First-principles data

When the (100) surface of alpha-V2O5 (Pmmn) (8.8 Å film) is calculated with PBEsol, the surface energy is 0.69 J/m2.
When a neutral Pt vacancy defect (VPt) in FePtPdNi$_{5}$ (P4/mmm) (supercell of 32 atoms) is calculated with r²SCAN, the density of states within about 0.4 eV of the Fermi energy is 0.871 states/eV per atom, the degree of spin polarisation around E$_{F}$ is -62.04 %, the net spin magnetic moment per cell is 29.4 μ_B and the largest atomic spin magnetic moment is 3.233 μ_B.
When a neutral In vacancy defect (VIn) (site 2 of 2) in KYIn$_{2}$Cl$_{6}$ (R3) (supercell of 30 atoms) is calculated with r²SCAN, the net spin magnetic moment per cell is 1 μ_B and the largest atomic spin magnetic moment is 0.400 μ_B.
We ran r²SCAN on Ba3Ru2BiO9 (P-3m1) and found that its density of states within about 0.4 eV of the Fermi energy is 0.570 states/eV per atom.
When a Ta-for-Hf substitution (TaHf) in HfNbZn$_{2}$ (P4/mmm) (1 out of 8) is calculated with HSE06, the substitution energy is 0.32 eV.
When HfCu$_{3}$ (Pmmn) is calculated with PBEsol, the calculated band gap is 0.00 eV.
We ran HSE06 on a Cu-for-Zn substitution (CuZn) in BeZnSi$_{2}$P$_{4}$ (I$\bar{4}$) (1 out of 4) (remark: doubtful: it includes the strain energy of another functional's geometry) and found that its substitution energy is 1.37 eV.
We ran HISS on Bi2SO6 (C2/c) and found that its calculated minimum direct band gap is 5.103 eV and its harmonic average of the effective mass of holes over crystal directions is 1.315 mₑ.
When a (100)-oriented surface of Sr$_{2}$AlGeAs (P2$_{1}$/m) (14.6 Å slab) is calculated with HISS, the electron affinity is 2.81 eV.
When LiAuS$_{2}$ (C2/m) is calculated with HSEsol, the calculated band gap is 0.61 eV.
When neutral antisite Pt on the Y sublattice (PtY) in Y$_{2}$Pt$_{2}$Bi (P4/mbm) (supercell of 30 atoms) is calculated with rev-vdW-DF2, the density of states within about 0.4 eV of the Fermi energy is 0.469 states/eV per atom.
We ran PBEsol on the (11-20) surface of HfTiNi2Si2 (R3m) (4.0 Å film) and found that its electron affinity is 3.87 eV.
When ordered SbSe$_{1.5}$S$_{0.5}$ (Cm) is calculated with r²SCAN+D3(BJ), the formation enthalpy is -0.27 eV/atom.
We ran MACE-MPA-0 (machine-learned potential) on Ag$_{3}$Sn (Imm2) and found that its formation enthalpy is 0.01 eV/atom. As measured, Ag3Sn (Pmmn) has a formation enthalpy of -16.8 kJ/mol (298 K).
We ran PBEsol on Sr2Bi2O2Te3 (C2/m) and found that its volume is 27.5 A^3/atom.
When a (100)-oriented surface of Au$_{3}$Ag$_{2}$In (Pmmn) (9.6 Å slab) is calculated with HISS, the calculated band gap is 0.00 eV.
We ran r²SCAN on neutral antisite Pd on the Hf sublattice (PdHf) in HfPdCu (P4/nmm) (24-atom cell, μ$_{i}$ = μ$_{i}$(pure element)) and found that its defect formation enthalpy ΔH$_{f}$ is 1.81 eV.
We ran r²SCAN+D3(BJ) on P substituting for Te (site 1 of 2) in Al2Te2BrI (Cm) (1 in 12) and found that its substitution energy is 1.70 eV.
When a Mo-for-Nb substitution (MoNb) (next to 2 C and 4 N) in TiNb$_{3}$C$_{2}$N$_{2}$ (I4/mmm) (1 out of 12) is calculated with r²SCAN, the density of states within about 0.4 eV of the Fermi energy is 0.424 states/eV per atom.
When a neutral Ag vacancy defect (VAg) (site 2 of 7) in Ag$_{14}$GaSn (Amm2) (32-atom cell, μ$_{i}$ = μ$_{i}$(pure element)) is calculated with SevenNet-l3i5 (machine-learned potential), the defect formation enthalpy ΔH$_{f}$ is 0.76 eV.
When a neutral Al vacancy defect (VAl) (site 3 of 3) in La$_{2}$Au$_{3}$GaAl$_{4}$ (P$\bar{4}$m2) (30-atom cell, μ$_{i}$ = μ$_{i}$(pure element)) is calculated with r²SCAN (remark: doubtful), the defect formation enthalpy ΔH$_{f}$ is 1.65 eV.
When silver metasilicate (Pmmn) is calculated with SevenNet-0 (machine-learned potential), the formation enthalpy is -1.32 eV/atom.
When a (11$\bar{2}$0)-oriented surface of beta-HCoO$_{2}$ (11.4 Å slab) is calculated with r²SCAN+rVV10, the net magnetic moment μ is 0.25 μB/atom.
We ran HSE06 on K3Ni2F7 (I4/mmm) (remark: not the ground state) and found that its calculated max. energy gap near E$_{F}$ is 5.337 eV, its calculated HOMO-LUMO gap is 5.337 eV and its largest atomic spin magnetic moment is 1.810 μ_B.
We ran OFR2 on an Al-for-B substitution (AlB) (site 3 of 4) in FeCo$_{2}$NiB$_{4}$ (Pm) (1 out of 16) and found that its density of states within about 0.4 eV of the Fermi energy is 0.379 states/eV per atom.
We ran PBEsol on a (10-10) film of ScZr2N3 (about 11 Å thick ({211} on the underlying cubic axes), with O for the outermost N) and found that its work function is 3.69 eV.
We ran HSE06 on Pd$_{7}$Te (Fm$\bar{3}$m) and found that its formation enthalpy is -0.25 eV/atom.
We ran PBEsol on AlGe$_{2}$Sb (I$\bar{4}$2d) and found that its C$_{44}$ is 41.73 GPa, its maximum zone-centre vibrational frequency of the computational cell is 361.3 cm⁻¹, its ν (Hill average) is 0.256, its H$_{V}$ (empirical estimate) is 4.981 GPa, its polycrystalline longitudinal elastic wave velocity v$_{l}$ is 4.654 km s⁻¹ and its S-wave velocity of the polycrystalline material is 2.665 km s⁻¹.
We ran rev-vdW-DF2 on SiSbSe$_{3}$ (R$\bar{3}$) and found that its C$_{44}$ is 9.97 GPa, its ν (Hill average) is 0.278 and its harmonic average of the effective mass of holes over crystal directions is 0.328 mₑ.
We ran r²SCAN on a Ga-for-Sn substitution (GaSn) in Hf$_{4}$SnC$_{2}$Bi (P$\bar{6}$m2) (1 out of 4) and found that its lattice parameter a is 3.374 angstrom, its c is 14.28 angstrom, its average of the 12 shortest interatomic distances from the doping site is 3.198 angstrom and its change in cell volume per atom is -0.780 %.
We ran SG4 on Ag$_{3}$AuIn$_{8}$ (P422) and found that its volume is 21.6 A^3/atom.
When a neutral Ba vacancy defect (VBa) (9-fold site) in Ba$_{2}$MgP$_{2}$ (Cmc2$_{1}$) (supercell of 30 atoms) is calculated with HLE17, the net spin magnetic moment per cell is 1.996 μ_B and the largest atomic spin magnetic moment is 0.337 μ_B.